Calculations on the etch step (*NH)3SiF + H(g) → (*NH)2SiF• + *NH2 (H• breaking the Si-N back bond, from the N side; NH in place of three of the site's O neighbours) on hydroxylated α-cristobalite SiO2(101) surface with a single-silanol density of 4.9 OH/nm² (in-plane supercell area: 1.63 nm2) with r2SCAN+rVV10 (remark: the saddle covers only part of the step) yield a Bader charge of the reacting Si atom at the transition state of 2.98 e, a Bader charge of the reacting N atom at the transition state of -1.77 e and a Bader charge of the reacting H atom at the transition state of 0.31 e.
Calculations on the etch step (*N)2(*NH)Si(SH) + H2O(g) → (*N)2(*NH)Si(OH) + H2S(g) (H2O replacing SH) on β-Si3N4(0001) surface with 6.0 NH2 groups and 6.0 NH groups per nm² (lateral cell size: 1.50 nm²) with r2SCAN+rVV10 (remark: charges from the smooth valence density) yield a Bader charge of the reacting Si atom at the transition state of 2.99 e, a Bader charge of the reacting S atom at the transition state of -0.56 e, a Bader charge of the reacting O atom at the transition state of -1.43 e and a Bader charge of the reacting H atom at the transition state of 0.65 e.